Computed values

At the r2SCAN with HSE06 band edges level, niobium replacing molybdenum in MoTeO6 [R-3] (reservoirs: phases into which the host would decompose) shows a ΔH_f (E_F = E_VBM + E_g/2) of 0.64 eV.

According to r2SCAN with HSE06 band edges, interstitial Nb in monoclinic AlNbO4 [C2/m] (in the growth that favours it most) has a ΔH_f (E_F = E_VBM + E_g/2) of -0.24 eV.

At the r2SCAN with HSE06 band edges level, oxygen replacing nitrogen in U3CdNa4N8 [R-3m] (18h site at (0.15, 0.85, 0.1), in equilibrium with the host's decomposition products) (remark: further charges may be stable) shows a ΔH_f (E_F = E_VBM + E_g/2) of 0.32 eV.

According to r2SCAN with HSE06 band edges, chromium replacing tin in SnBaSi3O9 [P-6c2] (growth conditions most conducive to defect formation) has a ΔH_f (E_F = E_VBM + E_g/2) of 0.50 eV.